Simulation summary

Compound & Symmetry & System & Method & Unit cell dimension a [Å] & Density ρ [g/cm³] & avg. NN distance rNN [Å] & Shortest Mg–neighbor distance in the first coordination shell [Å] & Longest center-to-vertex distance in the Mg coordination polyhedron [Å] & Volume change [%] \\
\hline
Mg2RuH6 & No. 225 & under an applied pressure of 6 GPa & DFT-HSE06 & 6.440 & 3.873 & 1.797 & 2.277 & 2.277 & -6.135 \\